First-principles data

1. amorphous In-Ga-Zn oxide (In:Ga:Zn = 1:4:1), Ga atom (bonded to 5 O; 2.49 Å from the defect) at interstitial H (charge -1; as a hydroxyl; nearest metals Ga at 2.4 Å, Ga at 2.5 Å, Ga at 2.6 Å, Ga at 3.0 Å and In at 3.1 Å): HSE06 on r²SCAN geometries (remark: such values missed their lab check; a learned potential made the glass; metals trap two of the electrons, and in HSE06 such forms are almost never as stable as charge +1) gallium-71 quadrupolar coupling C_Q 14.8 MHz
2. N diffusion away from the bulk at the Si-terminated ZrSi2(021) surface, axis convention c < a < b, Γ_N = 9.8 nm⁻² (6 atoms per cell), only the most weakly bound adatom moves, most stable site 2.58–5.16 Å deep → most stable site 0–2.58 Å deep: rev-vdW-DF2 (remark: not checked against measurements; the layer reconstructs the surface, and other reconstructions may be lower) overall ΔE‡ (no ZPE correction) 0.53 eV, ΔE_ZPE (transition state minus initial state) -0.03 eV, rate prefactor ν at 300 °C 8.7e+12 s⁻¹
3. GeSe with an amorphous structure, reaction Ge-Ge + NH3 → Ge-NH2 + H-Ge of one molecule with one Ge-Ge bond, at one representative 2.64 Å bond, attacked Ge coordinated to 2 Se and 1 Ge, leaving Ge coordinated to 2 Se and 2 Ge at 109°, 111° and 131° to that bond: transition-state theory on r²SCAN+rVV10 (remark: not checked against measurements; a learned potential made the glass; other bonds change too; no tunnelling or back reaction) log10 of the pre-exponential factor in s⁻¹ at 25 °C, including the zero-point contribution 16.3, log10(k/s⁻¹) at 400 °C, with the molecule already next to the bond 0.2, log10 of the pre-exponential factor in s⁻¹ at 400 °C, including the zero-point contribution 14.6, log10(k/s⁻¹) at 900 °C, with the molecule already next to the bond 5.9, log10 of the pre-exponential factor in s⁻¹ at 900 °C, including the zero-point contribution 14.2
4. isolated Cu adatom on Os(0001) at an A step (square microfacet): r²SCAN+rVV10 (remark: this method missed its lab check on metal adatoms) atomic adsorption energy at the ascending step edge, relative to the free atom (negative if bound) -4.709 eV
5. MgO, N at the O position, net magnetization 1 μB (q = 0), 0 μB (q = -1): DD-r²SCAN (remark: the carrier changes its orbital on the way; such barriers missed their lab check, and real ones can be far lower) classical electron capture barrier at charge 0 from the configuration coordinate diagram 2.33 eV, Marcus barrier for electron capture in charge state 0 2.30 eV, Marcus activation energy for hole capture by the defect in charge state -1 0.96 eV
6. beta-Si3N4 (space group P63/m), C on Si's site next to Hf on Si's site, in its lowest form at each charge: DD-r²SCAN (remark: not checked against measurements) ΔV_rel (q = -1, E_F = E_V) 6.3 Å³, relaxation volume in charge state -1 with the Fermi level at the conduction band minimum 4.0 Å³
7. reaction H2O2* → 2 OH* on Ir(111) precovered with 2.5 Me-amd per nm², 1.61 nm² cell, Me-amd: N,N'-dimethylacetamidinate: RPBE//rev-vdW-DF2 (remark: it binds differently on the clean surface; the clean surface's cell may differ in width) ΔE_TS relative to the clean surface (gas-phase reference for both) -0.13 eV
8. hydroxylated (0001) surface of α-Al2O3 with a bridging OH density of 15.3 nm⁻², O atom (in a molecule with no bond to the surface; bonded to C and Si; one of 3 alike) of intact adsorbed (3-aminopropyl)triethoxysilane, surface coverage 0.73 nm⁻²: HSE06 ΔSCF on r²SCAN+rVV10 geometries (remark: its lab check passed, but had no case like this) BE(O 1s) relative to E_vac of the surface prior to adsorption (single-line experimental calibration) 537.17 eV, O 1s chemical shift referenced to the substrate's own O 1s line 3.01 eV
9. HCOO on F-precovered Ru(0001) (11.8 F/nm²), 1.02 nm² surface supercell: rev-vdW-DF2 nearest surface Ru distance from adsorbate O 2.04 angstrom, O–C bond distance in the adsorbate 1.27 angstrom, C–H bond distance in the adsorbate 1.10 angstrom
10. NiSi (space group Pnma), one extra Nb atom, occupying a Ni site after displacing its Ni atom: r2SCAN partial charge on niobium from Bader analysis 0.95 e, local magnetic moment on Nb 0 μB, relaxation volume ΔV_rel 24.8 Å³, closest Nb-Si contact 2.42 angstrom, closest Nb-Ni contact 2.66 angstrom
11. Ti(0001) with a terrace I coverage of 0.8 nm⁻², etch step *Ti + *I → TiI(g) (the Ti is an adatom, and takes I from the terrace), surface unit cell of 1.19 nm²: transition-state theory on RPBE//r²SCAN+rVV10 (remark: not checked against measurements; its electronic state is in doubt; r2SCAN+rVV10's magnetism here may be an artefact; the products lie above the transition state) log10(k/s⁻¹) for barrier crossing at 25 °C 11.2, log10(k/s⁻¹) for barrier crossing at 250 °C 11.6, log10(k/s⁻¹) for barrier crossing at 600 °C 11.8
12. hydroxylated α-cristobalite SiO2(101) (single silanols, 4.9 OH/nm²), band of the symmetric C-H stretch of CH2 bonded to C and Mo (one mode per cell) at the reacting site after the step O-MoCl4* + BEt3 → O-MoEtCl3* + BEt2Cl (earlier: MoCl5 binds at O-H and loses Cl as HCl), 1.6 nm² supercell: r²SCAN+rVV10 (remark: not checked against measurements; the product may have lower forms) IR intensity per cell from the dynamic dipole normal to the surface 3.8 km/mol
13. Si vacancy near the interface of pseudomorphic Ge on Si(001), 2.1 Å into the Si from interface 1, at a site bonded to 4 Si: HSE06 (remark: one site in one model; the defect moves or rebonds away from this site; this method missed its lab check) Fermi-contact term A_iso for Si-29, atom of highest spin density, q = -1 -353.9 MHz
14. dimerized Si(100) (2×1) fully covered by OH/H pairs, one per dimer, with the OH groups in line along one side of the row, Si atom (in SiH2; bonded to 2 H, and to O and Si of the surface) of reacted SiH2 (turned into H3OSi (with OH from the slab, on Si)), surface coverage 0.85 nm⁻²: r²SCAN ΔSCF on r²SCAN+rVV10 geometries (remark: not checked against measurements; the surface is metastable, as it has a lower form; other products may be lower) E_B(Si 2p3/2) − E_B(Si 2p3/2 of Si bonded to 2 H in gas-phase SiH2) -3.27 eV, initial-state Si 2p3/2 chemical shift referenced to Si bonded to 2 H atoms in the free SiH2 molecule -0.50 eV, final-state relaxation contribution to the Si 2p3/2 chemical shift from silicon bonded to 2 hydrogen atoms in the free SiH2 molecule -2.77 eV
15. ZrN (space group Fm-3m), vacancy-mediated migration of Sc, at a Zr lattice site with a paired Zr vacancy, rich limits bounded by the pure elements or by spontaneously forming vacancies, no competing compounds included: RPBE on r²SCAN geometries (remark: the same calculation in r2SCAN missed its lab check; diffusion in real samples may be far faster) E_a for diffusion, equilibrium c_v, Zr-rich 6.10 eV, E_a for diffusion, equilibrium c_v, N-rich 4.13 eV
16. elementary step (CH3)2NNH2* → CH3N(CH2)NH2* + H* on EtCp-covered Mo(110) (2.3 EtCp nm⁻²), 1.75 nm² surface supercell: optB88-vdW//rev-vdW-DF2 (remark: the same calculation in rev-vdW-DF2 missed its lab check on clean surfaces' barriers; the clean surface's cell may differ in width) ΔE_TS relative to the clean surface (gas-phase reference for both) 1.16 eV